1. Si(111), each top Si atom capped by one H, after adsorption of 1.7 HCl nm⁻², reaction HCl(g) → HCl(surface, split or whole), 1.15 nm² cell: RPBE//r2SCAN+rVV10 (remark: r2SCAN+rVV10 missed its lab check on metals; a rebuilt layer, which a real surface needn't reach) mean reaction energy between zero coverage and this coverage -0.10 eV, avg. reaction energy, initial coverage 0.9 nm⁻², final coverage as stated -0.23 eV
2. Ge(100)-(2×1):H,OH (one OH and one H per dimer, every OH on the same side of the row) after substituting F for 1.6 OH per nm², reaction OH(surface) + HF(g) → F(surface) + H2O(g), 1.28 nm² cell: rev-vdW-DF2//r2SCAN+rVV10 (remark: r2SCAN+rVV10 missed its lab check on metals) mean reaction energy between zero coverage and this coverage -0.27 eV, avg. reaction energy, initial coverage 0.8 nm⁻², final coverage as stated -0.26 eV
3. 4H-SiC(0001) with one H on each top Si atom, after adsorbing 6.1 HCl per nm², reaction HCl(g) → HCl(surface, split or whole), 0.98 nm² cell: RPBE//r2SCAN+rVV10 (remark: r2SCAN+rVV10 missed its lab check on metals; a rebuilt layer, which a real surface needn't reach; on the hexagonally stacked one of this polytype's two terraces) mean reaction energy between zero coverage and this coverage -0.26 eV, avg. reaction energy, initial coverage 4.1 nm⁻², final coverage as stated -0.34 eV
4. initially clean Ag(111) after adsorption of 3.5 S atoms per nm², reaction H2S(g) → S(surface) + H2(g), 0.86 nm² cell: rev-vdW-DF2//r2SCAN+rVV10 (remark: r2SCAN+rVV10 missed its lab check) mean reaction energy between zero coverage and this coverage -0.46 eV